PBEsol+SOC run on rhombohedral NaOsF₆ in R-3m, No. 166 finished: total magnetic moment per atom = 0.35 μ_B/atom
AM05 run on rhombohedral FeZnSn₂O₆ in R3, No. 146 finished: total magnetic moment per atom = 0.41 μ_B/atom
hybrid DFT (HSE06) run on tetragonal CrAl₃ in I4/mmm, No. 139 finished: total magnetic moment per atom = 0.00 μ_B/atom
PBEsol+SOC run on rhombohedral PdRuF₆ in R-3, No. 148 (remark: doubtful: a missing or small moment may come from starting with too little spin, or none) finished: total magnetic moment per atom = 0.19 μ_B/atom
PBEsol+SOC run on trigonal Fe₂Co₃Sn in P-3m1, No. 164 finished: total magnetic moment per atom = 1.70 μ_B/atom
DFT (LDA) run on YMn2Ga2C in P4/mmm, -3% uniaxial strain along [100] finished: total magnetic moment per atom = 0.28 μ_B/atom
DFT (PBEsol) run on cubic Er₃InO in Pm-3m, No. 221 finished: total magnetic moment per atom = 1.43 μ_B/atom
rev-vdW-DF2 run on tetragonal AuFeI₄ in I-4, No. 82, fixed AgFeI₄ cell finished: total magnetic moment per atom = 0.82 μ_B/atom
WC run on cubic CrMo in Fd-3m, No. 227, fixed VMo cell finished: total magnetic moment per atom = 0.00 μ_B/atom
hybrid DFT (HSE06) run on FeAu5 in Cmmm finished: total magnetic moment per atom = 0.62 μ_B/atom
DFT (r2SCAN) run on tetragonal Co₃AsTe₄ in I-42m, No. 121 (remark: doubtful: the run may have ended in a false, metastable or unconverged electronic or spin state) finished: total magnetic moment per atom = 0.96 μ_B/atom
PBEsol+SOC run on stannite Ag₂CoSnS₄, (100)-plane biaxial strain: -1.6% finished: total magnetic moment per atom = 0.00 μ_B/atom
DFT (PBEsol) run on Pd4Ni in I4/mmm, +2% uniaxial strain along [110], other dimensions held finished: total magnetic moment per atom = 0.42 μ_B/atom
HSE06+D3(BJ) run on trigonal VMoSSe₃ in P3m1, No. 156, fixed NbMoSSe₃ cell finished: total magnetic moment per atom = 0.17 μ_B/atom
DFT (r2SCAN) run on orthorhombic Sc₃Zr₂TiCo₆ in Cmmm, No. 65 (remark: doubtful: two programs disagree under PBEsol) finished: total magnetic moment per atom = 0.29 μ_B/atom
DFT (PBEsol) run on tetragonal Mn₂FeZn in P4/mmm, No. 123 finished: total magnetic moment per atom = 1.52 μ_B/atom